crystal, space group, functional, result
C17H14CuN5S, "P-1, #2", r²SCAN+rVV10, hole density of states mass 10 m_e; effective density of valence states at 300 K 8.2e+20 per cm³; distance to the next valence band 0.16 eV
C15H10CsNO4, "P21, #4", r²SCAN+rVV10, hole density of states mass 3.9 m_e; effective density of valence states at 300 K 1.9e+20 per cm³; distance to the next valence band 0.01 eV
SrTe2F10, "C2/c, #15", r²SCAN+rVV10, hole density of states mass 5.4 m_e; effective density of valence states at 300 K 3.2e+20 per cm³; distance to the next valence band 0.00 eV
C26H22N4O10Zn2, "P-1, #2", r²SCAN+rVV10, hole density of states mass 8.1 m_e; effective density of valence states at 300 K 5.8e+20 per cm³; distance to the next valence band 0.22 eV
AlHgNaCl6, "C2, #5", r²SCAN+rVV10, hole density of states mass 7.5 m_e; effective density of valence states at 300 K 5.2e+20 per cm³; distance to the next valence band 0.11 eV
RuBiO5, "P1, #1", r²SCAN+rVV10, hole density of states mass 7.2 m_e; effective density of valence states at 300 K 4.8e+20 per cm³; distance to the next valence band of its spin 0.01 eV
CrCl2F, Immm, r²SCAN+U+rVV10, hole density of states mass 2.9 m_e; effective density of valence states at 300 K 1.3e+20 per cm³; distance to the next valence band of its spin 0.56 eV
C7H4AgNO2S2, "P21/c, #14", r²SCAN+rVV10, hole density of states mass 6.0 m_e; effective density of valence states at 300 K 3.7e+20 per cm³; distance to the next valence band 0.00 eV
GaTe, "C2/m, #12", r²SCAN+rVV10, hole density of states mass 0.81 m_e; effective density of valence states at 300 K 1.8e+19 per cm³; distance to the next valence band 1.20 eV
RhAuF6, "C2/m, #12", r²SCAN+rVV10, hole density of states mass 11 m_e; effective density of valence states at 300 K 8.8e+20 per cm³; distance to the next valence band 0.13 eV
TaOAt2, "C2/m, #12", r²SCAN+rVV10, hole density of states mass 0.85 m_e; effective density of valence states at 300 K 2e+19 per cm³; distance to the next valence band 0.14 eV
YScBr6, C2, r²SCAN+rVV10, hole density of states mass 4.0 m_e; effective density of valence states at 300 K 2e+20 per cm³; distance to the next valence band 0.07 eV
VAgP2S6, "P2/c, #13", r²SCAN+rVV10, hole density of states mass 3.6 m_e; effective density of valence states at 300 K 1.7e+20 per cm³; distance to the next valence band of its spin 0.04 eV
CaGeBr4, "C2/m, #12", r²SCAN+rVV10, hole density of states mass 2.3 m_e; effective density of valence states at 300 K 8.6e+19 per cm³; distance to the next valence band 1.07 eV
NiH2I2, "C2/m, #12", r²SCAN+U+rVV10, hole density of states mass 2.8 m_e; effective density of valence states at 300 K 1.2e+20 per cm³; distance to the next valence band of its spin 0.12 eV
Al2Te5, "C2/m, #12", r²SCAN+rVV10, hole density of states mass 1.3 m_e; effective density of valence states at 300 K 3.7e+19 per cm³; distance to the next valence band 0.23 eV
CaTe2F10, "C2/c, #15", r²SCAN+rVV10, hole density of states mass 6.1 m_e; effective density of valence states at 300 K 3.7e+20 per cm³; distance to the next valence band 0.00 eV
C12H14AgN3O3S, "Pc, #7", r²SCAN+rVV10, hole density of states mass 7.2 m_e; effective density of valence states at 300 K 4.9e+20 per cm³; distance to the next valence band 0.03 eV
ScCuGeSe3, "Cmcm, #63", DFT (r2SCAN), hole density of states mass 2.0 m_e; effective density of valence states at 300 K 7.2e+19 per cm³; distance to the next valence band 0.44 eV
ZrSe3, "P21/m, #11", r²SCAN+rVV10, hole density of states mass 1.6 m_e; effective density of valence states at 300 K 5.1e+19 per cm³; distance to the next valence band 0.02 eV
CrHgPb2O6, "P-1, #2", r²SCAN+rVV10, hole density of states mass 3.0 m_e; effective density of valence states at 300 K 1.3e+20 per cm³; distance to the next valence band 0.11 eV
VO(SeO3)·H2O, "P-1, #2", r²SCAN+U+rVV10, hole density of states mass 17 m_e; effective density of valence states at 300 K 1.8e+21 per cm³; distance to the next valence band of its spin 0.12 eV
CuLiCl4, "P21/c, #14", r²SCAN+rVV10, hole density of states mass 11 m_e; effective density of valence states at 300 K 9e+20 per cm³; distance to the next valence band 0.00 eV
Tl6Se2S, C2/m, r²SCAN+rVV10, hole density of states mass 0.74 m_e; effective density of valence states at 300 K 1.6e+19 per cm³; distance to the next valence band 0.22 eV